K2NaNb3Se9 in P3m1 / PBEsol / ΔHf: -0.79 eV/atom